{"compound": "LaNiRhB2C", "space_group": "I-4m2", "method": "DFT (r2SCAN)", "states at the Fermi level per eV per atom of its element (La 5d)": 0.25, "states at the Fermi level per eV per atom of its element (La 4f)": 0.037, "states at the Fermi level per eV per atom of its element (Ni 3d)": 0.19, "states at the Fermi level per eV per atom of its element (Rh 4d)": 0.20, "states at the Fermi level per eV per atom of its element (B 2p)": 0.083, "states at the Fermi level per eV per atom of its element (C 2p)": 0.086}
{"compound": "potassium calcium thulium bromide KCaTmBr₆", "space_group": "P3̄1c", "method": "r²SCAN+rVV10", "volume [Å³ per atom]": 34.8}
{"compound": "Tl2CeYS4", "space_group": "P2/m", "method": "hybrid DFT (HSE06)", "computed band gap [eV]": 2.24}
{"compound": "Y-Ni-Al compound YNi₄Al", "space_group": "F4̄3m", "method": "DFT (r2SCAN)", "states at the Fermi level [per eV per atom]": 0.69}
{"compound": "Mn2Fe5AlB2", "space_group": "P4/mbm", "method": "DFT (r2SCAN)", "states at the Fermi level per eV per atom of its element (Mn 3d)": 0.031, "states at the Fermi level per eV per atom of its element (Fe 3d)": 0.32, "states at the Fermi level per eV per atom of its element (Al 3p)": 0.005, "states at the Fermi level per eV per atom of its element (B 2p)": 0.011}
{"compound": "SbKr₃F₁₁", "space_group": "P1̄", "method": "r²SCAN+rVV10", "mean Bader basin volume (Sb) [Å³]": 8.1, "mean Bader basin volume (Kr) [Å³]": 22.8, "mean Bader basin volume (F) [Å³]": 15.1}
{"compound": "Ba3SiN3H", "space_group": "Cmce", "method": "DFT (r2SCAN)", "mean Bader basin volume (Ba) [Å³]": 26.1, "mean Bader basin volume (Si) [Å³]": 3.5, "mean Bader basin volume (N) [Å³]": 18.0, "mean Bader basin volume (H) [Å³]": 14.7}
{"compound": "C₁₉H₁₄FN₃O₃", "space_group": "P1̄", "method": "DFT (r2SCAN)", "r2SCAN gap without the coupling [eV]": 2.69}
{"compound": "Co-In-Sn compound CoIn₂Sn", "space_group": "Cmcm", "method": "DFT (r2SCAN)", "resistivity times mean free path along worst axis [×10⁻¹⁶ Ω m²]": 22.9, "spin polarisation of current [%]": 55}
{"compound": "palladium platinum aluminum germanide Pd₃PtAl₃Ge", "space_group": "R3", "method": "DFT (r2SCAN)", "mean Bader basin volume (Pd) [Å³]": 19.6, "mean Bader basin volume (Pt) [Å³]": 25.0, "mean Bader basin volume (Al) [Å³]": 6.2, "mean Bader basin volume (Ge) [Å³]": 14.2}
{"compound": "LaCrTeO₆", "space_group": "P3̄1c", "method": "r²SCAN+U shifted to the HSE06 gap", "refractive index at long wavelengths": 1.93, "electronic permittivity": 3.73, "refractive index at 589 nm": 1.97, "birefringence at long wavelengths": 0.053, "birefringence at 589 nm": 0.060, "Abbe number": 39}
{"compound": "magnesium palladium antimonide MgPd₄Sb₂", "space_group": "P4/mmm", "method": "DFT (r2SCAN)", "absorption of a small sphere in water (400 to 700 nm) [μm²/μm³]": 28, "absorption of a small sphere in water (700 to 1350 nm) [μm²/μm³]": 5.1}
{"compound": "C₈H₈DyNO₉", "space_group": "P1̄", "method": "r²SCAN+rVV10", "energy of formation [eV per atom]": -1.07}
{"compound": "Bi(N3)3", "space_group": "P-1", "method": "r²SCAN+rVV10", "mean Bader basin volume (Bi) [Å³]": 18.7, "mean Bader basin volume (N) [Å³]": 12.8}
{"compound": "Rb₄PoSe", "space_group": "P4/mmm", "method": "r²SCAN+rVV10", "energy of formation [eV per atom]": -1.15}
{"compound": "potassium chromium telluride KCr₅Te₈", "space_group": "C2/m", "method": "r²SCAN+rVV10", "states at Fermi level with spin-orbit coupling [per eV per atom]": 0.29}
{"compound": "Rb2Mn(HPO4)(H2PO4)F2", "space_group": "P21", "method": "r²SCAN+U", "volume [Å³ per atom]": 12.6}
{"compound": "actinium magnesium iron oxide Ac₂MgFeO₆", "space_group": "C2/m", "method": "r²SCAN+U", "distance to the next valence band of its spin [eV]": 0.75, "distance to the valence top of the other spin [eV]": 0.69}
{"compound": "Pt-In-Ga compound PtInGa₂", "space_group": "Cmcm", "method": "DFT (r2SCAN)", "quadrupole coupling size (Ga) [MHz]": 6.27, "highest NQR line (Ga) [MHz]": 3.15}
{"compound": "Zr-Zn-Al compound Zr₂ZnAl₃", "space_group": "R3̄m", "method": "DFT (r2SCAN)", "energy of formation [eV per atom]": -0.58}
{"compound": "YAgSeS", "space_group": "Cmm2", "method": "DFT (r2SCAN)", "distance to the next valence band [eV]": 0.53}
{"compound": "manganese fluoride Mn₇F₁₈", "space_group": "P1̄", "method": "r²SCAN+U", "electron mass (at 8° from a) [m_e]": 2.4, "electron mass (at 11° from [111]) [m_e]": 6.7}
{"compound": "GeSi3", "space_group": "P-4m2", "method": "hybrid DFT (HSE06)", "computed least direct gap [eV]": 1.20, "computed band gap with spin-orbit coupling [eV]": 0.89}
{"compound": "Ti4Ir5Al", "space_group": "P4/mmm", "method": "DFT (r2SCAN)", "wavelength (dip in reflectance) [nm]": 670, "reflectance (dip in reflectance) [%]": 40}
{"compound": "sodium lithium neptunium selenide Na₂LiNp₃Se₆", "space_group": "C2/m", "method": "r²SCAN+rVV10", "mean electron mass [electron masses]": 0.41}
{"compound": "barium palladium arsenide Ba₃PdAs₂", "space_group": "Pnma", "method": "r²SCAN+rVV10", "hole mass (along b) [m_e]": 0.26, "hole mass (along c) [m_e]": 2.2, "hole mass (along a) [m_e]": 2.9}
{"compound": "Ca-Pt-Ag compound Ca₄Pt₃Ag", "space_group": "Pmm2", "method": "DFT (r2SCAN)", "mean Bader basin volume (Ca) [Å³]": 14.2, "mean Bader basin volume (Pt) [Å³]": 33.6, "mean Bader basin volume (Ag) [Å³]": 30.8}
{"compound": "Rb₆AuBr₃Cl₂", "space_group": "C2/m", "method": "r²SCAN+rVV10", "electrons per atom (filled shells, Rb 4p)": 6.0, "band centre from the valence band top (filled shells, Rb 4p) [eV]": -9.67, "electrons per atom (filled shells, Au 5d)": 10, "band centre from the valence band top (filled shells, Au 5d) [eV]": -1.05, "electrons per atom (filled shells, Br 4p)": 5.8, "band centre from the valence band top (filled shells, Br 4p) [eV]": -1.35}
{"compound": "tantalum vanadium silicide Ta₂VSi₆", "space_group": "C222", "method": "DFT (r2SCAN)", "resistivity times mean free path along worst axis [×10⁻¹⁶ Ω m²]": 20.4}
{"compound": "Y2Rh3GaSi4", "space_group": "P-4m2", "method": "DFT (r2SCAN)", "colour CIELAB (L*)": 71, "colour CIELAB (a*)": 5, "colour CIELAB (b*)": -1, "colour CIELAB (C*)": 5}
{"compound": "barium palladium aluminum silicide BaPdAlSi₂", "space_group": "I4̄m2", "method": "DFT (r2SCAN)", "nearest neighbours (Al–Si) [Å]": 2.57, "nearest neighbours (Pd–Si) [Å]": 2.57, "nearest neighbours (Ba–Si) [Å]": 3.33}
{"compound": "La2AgZn2", "space_group": "C2/m", "method": "DFT (r2SCAN)", "nearest neighbours (Zn–Zn) [Å]": 2.48, "nearest neighbours (Ag–Zn) [Å]": 2.68, "nearest neighbours (La–Zn) [Å]": 3.06, "nearest neighbours (La–Ag) [Å]": 3.10}